Simulation summary

formula	space group	system	functional	remark	result
zinc blende InP	F-43m	defect pair of a P monovacancy and Sn incorporated on the In sublattice, charge 0, atom: In with 3 P at 2.59 to 2.71 Å and 1 In at 3.05 Å, 2.1 Å from the defect	HSE06 ΔSCF on r2SCAN geometries	such values missed their lab check, which had only other elements; one k-point can split like atoms by about 0.3 eV	In 3d core-level shift relative to the perfect crystal -0.18 eV
beta-Ga2O3	-	defect pair of Sn incorporated on the Ga sublattice and In incorporated on the Ga sublattice, charge +1, on the Ga site with 6 O at 1.94 to 2.07 Å, atom: In with 6 O at 2.06 to 2.23 Å, part of the defect	PBEsol ΔSCF on r2SCAN geometries	such values missed their lab check, which had only other elements	In 3d XPS chemical shift vs. In on the Ga site (q = 0) 0.45 eV